According to PET-OMat-S (machine-learned potential), Fe3Al2 (space group Fdd2, no. 43) (-2.4% (010) biaxial strain, out-of-plane dimension fixed) has an E_strained − E_unstrained of 15.64 meV per atom and an average of the two in-plane principal stresses (tension taken as positive) of -8.843 GPa.
At the MACE-MPA-0 (machine-learned potential) level, Ba3CaSn2O9 (space group P-3m1, no. 164) (-3% biaxial strain parallel to (10-10)) shows an E_strained − E_unstrained of 15.33 meV per atom and an average of the two in-plane principal stresses (tension taken as positive) of -5.305 GPa.
At the PET-OMat-S (machine-learned potential) level, Ti10ON (space group P-1, no. 2) (+1% strain applied along the [001] axis) shows an E_strained − E_unstrained of 0.825 meV per atom and an applied uniaxial stress (σ > 0 for tension) of 1.767 GPa.
According to CHGNet 0.3.0 (machine-learned potential), wurtzite ZnTe (+3% biaxial strain parallel to (11-20)) has an E_strained − E_unstrained of 7.229 meV per atom and an average of the two in-plane principal stresses (tension taken as positive) of 1.341 GPa.
At the r²SCAN level, Fe3AlInSi3 (space group P-1) (+2% biaxial strain in the (001) plane, other dimensions held) (remark: doubtful: two programs disagree under PBEsol) shows an E_strained − E_unstrained of 12.33 meV per atom.
At the spline MEAM (force field) level, alpha-Ti (+0.5% biaxial strain parallel to (11-20)) shows an E_strained − E_unstrained of 0.473 meV per atom and an average of the two in-plane principal stresses (tension taken as positive) of 0.872 GPa.
At the r²SCAN level, V8Ga4BC3 (space group R3m, no. 160) (+1.6% (0001) biaxial strain, out-of-plane dimension fixed) (remark: doubtful) shows an E_strained − E_unstrained of 7.750 meV per atom.
According to PBEsol, In5AlP4Sb2 (space group Cm, no. 8) (+1% uniaxial deformation along [010], cell otherwise fixed) has an E_strained − E_unstrained of 0.844 meV per atom and an applied uniaxial stress (σ > 0 for tension) of 1.000 GPa.
At the SOGGA level, Si5Ge6C (space group P3m1, no. 156) (+1.5% uniaxial deformation along [0001], cell otherwise fixed) shows an E_strained − E_unstrained of 2.572 meV per atom and an applied uniaxial stress (σ > 0 for tension) of 2.817 GPa.
At the PET-MAD-S 1.6 (machine-learned potential) level, Au2SnSb (space group P4/mmm, no. 123) (-1.6% strain applied along the [110] axis) shows an E_strained − E_unstrained of 2.339 meV per atom and an applied uniaxial stress (σ > 0 for tension) of -2.010 GPa.
At the MACE-MPA-0 (machine-learned potential) level, Bi2GeO5 (space group Cmc2_1, no. 36) (-1.2% strain applied along the [010] axis) shows an E_strained − E_unstrained of 0.652 meV per atom and an applied uniaxial stress (σ > 0 for tension) of -1.142 GPa.
According to CHGNet 0.3.0 (machine-learned potential), Hf4GaO8 (space group F-43m) (-1.5% biaxial strain in the (001) plane) has an E_strained − E_unstrained of 0.759 meV per atom and an average of the two in-plane principal stresses (tension taken as positive) of -0.573 GPa.
According to PET-OMat-S+D3(BJ) (machine-learned potential), ordered In0.25Ga0.25Al0.5P0.5Sb0.25As0.25 (space group Cm, no. 8) (-3% (010) biaxial strain, out-of-plane dimension fixed) has an E_strained − E_unstrained of 22.34 meV per atom and an average of the two in-plane principal stresses (tension taken as positive) of -5.224 GPa.
According to PET-MAD-S 1.6 (machine-learned potential), spinel TiS2 (-2.4% strain applied along the [001] axis) has an E_strained − E_unstrained of 2.494 meV per atom and an applied uniaxial stress (σ > 0 for tension) of -1.618 GPa.
According to r2SCAN+D4, 27H-SiC (space group P3m1) (+1% uniaxial strain along [11-20], other dimensions held) has an E_strained − E_unstrained of 1.662 meV per atom and an applied uniaxial stress (σ > 0 for tension) of 5.143 GPa.
At the PBEsol level, In3S4 (space group Cmmm) (-2% uniaxial strain along [010]) (remark: doubtful) shows an E_strained − E_unstrained of 2.998 meV per atom.
According to MACE-MPA-0 (machine-learned potential), La6AgAuO12 (space group C2/m, no. 12) (-1.5% biaxial strain parallel to (001)) has an E_strained − E_unstrained of 5.186 meV per atom and an average of the two in-plane principal stresses (tension taken as positive) of -3.527 GPa.
At the PET-OMat-S+D3(BJ) (machine-learned potential) level, WSe2 (space group P-6m2, no. 187) (+3% biaxial strain parallel to (0001)) shows an E_strained − E_unstrained of 23.49 meV per atom and an average of the two in-plane principal stresses (tension taken as positive) of 5.887 GPa.
At the PET-OMAD-S (machine-learned potential) level, Ag4Al3 (space group I4mm, no. 107) (+2.4% (001) biaxial strain, out-of-plane dimension fixed) shows an E_strained − E_unstrained of 12.04 meV per atom and an average of the two in-plane principal stresses (tension taken as positive) of 4.521 GPa.
According to PET-MAD-S 1.6 (machine-learned potential), V2CoIrSi2 (space group P-4m2, no. 115) (+2% strain applied along the [110] axis) has an E_strained − E_unstrained of 3.847 meV per atom and an applied uniaxial stress (σ > 0 for tension) of 4.178 GPa.
According to GFN1-xTB (tight binding), AlB5N6 (space group P3m1, no. 156) (-3.6% (10-10) biaxial strain, out-of-plane dimension fixed) has an E_strained − E_unstrained of 48.42 meV per atom and an average of the two in-plane principal stresses (tension taken as positive) of -34.74 GPa.
According to rVV10, C2H6Hg (space group P2_1/c, no. 14) (+3.38% shear deformation between [001] and [010]) has an E_strained − E_unstrained of 0.239 meV per atom and a shearing stress (τ) of 0.240 GPa.
According to EAM (force field), Pt4Cu3Al (space group I4/mmm, no. 139) (+2% biaxial strain parallel to (001)) (remark: doubtful: it relaxed to a cell whose proportions differ from the given one's by over 8%) has an E_strained − E_unstrained of 4.588 meV per atom and an average of the two in-plane principal stresses (tension taken as positive) of 2.674 GPa.
According to r²SCAN, CuAgGeS3 (space group Cm) (-2.25% biaxial strain in the (001) plane, other dimensions held) has an E_strained − E_unstrained of 10.49 meV per atom and an average of the two in-plane principal stresses (tension taken as positive) of -3.698 GPa.
At the SevenNet-0 (machine-learned potential) level, ordered Y3Sc0.5In0.5N4 (space group C2/m, no. 12) (+2% (001) biaxial strain, out-of-plane dimension fixed) shows an E_strained − E_unstrained of 12.98 meV per atom and an average of the two in-plane principal stresses (tension taken as positive) of 7.074 GPa.
At the PET-MAD-S 1.6 (machine-learned potential) level, WRuIr2O8 (space group Cmm2, no. 35) (+2% strain applied along the [100] axis) shows an E_strained − E_unstrained of 5.400 meV per atom and an applied uniaxial stress (σ > 0 for tension) of 7.642 GPa.
According to r²SCAN, Ti3Re8Al (space group P3m1) (+1.5% biaxial strain in the (0001) plane) has an E_strained − E_unstrained of 8.818 meV per atom and an average of the two in-plane principal stresses (tension taken as positive) of 5.918 GPa.
At the MACE-MPA-0 (machine-learned potential) level, MgTa2O6 (space group P42/mnm) (-1.5% biaxial strain in the (001) plane) shows an E_strained − E_unstrained of 5.500 meV per atom and an average of the two in-plane principal stresses (tension taken as positive) of -5.088 GPa.
According to rigid-ion Morse (force field), K2NiF4-type Ca2GeO4 (+1.5% biaxial strain parallel to (100)) has an E_strained − E_unstrained of 4.638 meV per atom and an average of the two in-plane principal stresses (tension taken as positive) of 4.118 GPa.
According to PET-MAD-S 1.6 (machine-learned potential), Ti2SnN (space group P63/mmc) (+2% biaxial strain in the (0001) plane) has an E_strained − E_unstrained of 7.360 meV per atom and an average of the two in-plane principal stresses (tension taken as positive) of 4.092 GPa.
At the PBEsol level, Hg5Se4Te (space group P3m1) (-1.5% uniaxial strain along [0001], other dimensions held) shows an E_strained − E_unstrained of 1.753 meV per atom and an applied uniaxial stress (σ > 0 for tension) of -1.220 GPa.
At the MACE-MPA-0 (machine-learned potential) level, hexagonal LiO (space group P63/mmc) (+1.5% uniaxial strain along [1-100], other dimensions held) shows an E_strained − E_unstrained of 0.952 meV per atom and an applied uniaxial stress (σ > 0 for tension) of 2.321 GPa.